Compound, Space group, System, Functional, Remark, Result, experimental value
ZrS₂, -, "Se_S in a sheet, 5.56% Se", optB86b-vdW, -, ionization potential 6.52 eV, -
RbKSr2Bi2, P4mm, -, r²SCAN, -, electron effective mass m* 0.19 m₀, -
Ta₂VMoC₂, P3m1, "W_V, 1 in 4", r²SCAN, -, DOS within ~0.4 eV of EF 0.401 states/eV per atom, -
Ru₄Ir₅, I4/mmm, "(110) surface plane, 11.4 Å film", rMS-RPBEl, -, computed electronic band gap 0.00 eV, -
TiPd₇Cu₄, P3̄m1, "(101̄0) surface plane, 7.4 Å film", GGA-PBEsol, -, DOS within ~0.2 eV of EF 0.564 states/eV per atom, -
Ti2Cl3Br3, P-62m, "neutral Br vacancy, 24-atom cell, from the pure elements", PET-OMat-S+D3(BJ) (machine-learned potential), -, formation enthalpy 2.91 eV, -
Mg2PdSn2, -, "(101) film, about 9 Å thick (on the ordered crystal's own axes), with In for the outermost Mg", r²SCAN, -, DOS within ~0.2 eV of EF 0.342 states/eV per atom, -
Mo₂BC, Cmcm, -, r²SCAN, -, DOS within ~0.2 eV of EF 0.365 states/eV per atom, -
Mg3AuZn8, Cm, "neutral Au-on-Zn antisite (site 3 of 4), 36-atom cell, from the pure elements", r²SCAN, -, formation enthalpy -0.79 eV, -
Cr3Si-type Ti₃Pt, -, "Ga_Ti, 1 in 24", r²SCAN, -, DOS within ~0.4 eV of EF 1.084 states/eV per atom, -
MgHg2Te3, Imm2, "(100) surface, 9.2 Å film", LDA, -, ionization potential 5.44 eV, -
RbBaBr₃, Pmmn, "Cs_Rb, 1 in 6", r2SCAN+rVV10, doubtful: it includes the strain energy of another functional's geometry, substitution energy E_sub -0.17 eV, -
La3Cu2BiO8, P4mm, "Cr substituting for Cu (site 1 of 2), 1 in 4", GGA-PBEsol, -, spin polarization near EF 63.76 %; net magnetic moment of the simulation cell (spin only) 2.43 μ_B; maximum local spin moment 2.116 μ_B, -
Ga₂TeSe, P6₃mc, "nanosheet, 1 layer", PET-MAD-S 1.6+D3(BJ) (machine-learned potential), -, cleavage energy Ecl 0.30 J/m2, -
IrGeSe, P2₁, -, HSE, -, electron effective mass m* 0.97 m₀, -
BaGeAs₂, I4̄2d, "(110) surface plane, 10.5 Å film", LDA, -, ionization potential 4.21 eV, -
Cd₃Se₂Te, Fdd2, "(010) surface plane, 6.6 Å film", HSE, -, surface energy per unit area 0.29 J/m2, -
BaSbO₃, C2/m, -, rSCAN, doubtful: it includes the strain energy of another functional's geometry, E_f -2.28 eV/atom, -
Sr4Au4BiSb, P4/m, -, PET-MAD-S 1.6 (machine-learned potential), -, "Hill-averaged shear modulus GH 15.81 GPa; Young's modulus (Voigt–Reuss–Hill average) 42.36 GPa; highest Gamma-point phonon wavenumber of the calculated cell 143.5 cm-1; energy of mixing ΔE_mix (reference states: Sr₂Au₂Bi and Sr₂Au₂Sb, both in space group P4/mbm) 0.436 meV/atom; ν (Hill average) 0.340; polycrystalline longitudinal sound velocity 2.745 km s⁻¹", -
BaIrGe, P4/nmm, "(100) surface, 6.3 Å film", GGA-PBEsol, -, DOS within ~0.2 eV of EF 0.462 states/eV per atom, -
Cu2O, Pn-3m, "(311) surface, 5.1 Å film", HISS, -, computed minimum direct band gap 2.526 eV, "bulk Cu2O (cuprite, Pn-3m): band gap 2.1 eV"
Ag₂InGaTe₄, I4̄2m, "(100) surface plane, 15.7 Å film", BEEF-vdW, doubtful: it includes the strain energy of another functional's geometry, surface energy per unit area 0.38 J/m2, -
FeB, Pnma, "(001) surface plane, 5.9 Å film", WC, -, work function Φ 4.82 eV, FeB (Pnma): work function 3.6 eV
MgZrNi2, -, "(010) film, about 10 Å thick (on the ordered crystal's own axes), with Zn for the outermost Mg", BEEF-vdW, -, DOS within ~0.2 eV of EF 0.802 states/eV per atom, -
La2AlSi, P21/m, "(100) surface, 11.7 Å film", LDA, -, work function Φ 3.63 eV, -
La₃ZrSb₅, P6₃/mcm, "V_La⁰, 36-atom cell", vdW-DF2, -, DOS within ~0.4 eV of EF 0.463 states/eV per atom, -
Mg₂Cd₃HgTe₆, P3m1, "V_Mg⁰ (site 2 of 2), 36-atom cell, from the pure elements", GGA-PBEsol, -, formation enthalpy 3.57 eV, -
Sb₃AsS₆, -, "V_As⁰ in a sheet, 40-atom cell", MS-B86bl, doubtful, net magnetic moment of the simulation cell (spin only) 0.500 μ_B; maximum local spin moment 0.034 μ_B, -
Cu4CrSe4, I-42m, "W substituting for Cr, 1 in 4", MGGAC, -, DOS within ~0.4 eV of EF 0.336 states/eV per atom; spin polarization near EF 82.84 %, -
Rb2Cu2STe, Amm2, "Sb substituting for S, 1 in 6", r²SCAN, -, substitution energy E_sub 2.44 eV, -
Ga₂AlN₃, P4̄m2, "C_N (site 1 of 3), 1 in 24", MS-PBEl, -, computed highest occupied to lowest unoccupied eigenvalue gap 0.000 eV, -
Mg₁₅Co, P6̄m2, "Zn_Mg (site 5 of 5), 1 in 45", LDA, doubtful: it includes the strain energy of another functional's geometry, substitution energy E_sub 0.12 eV, -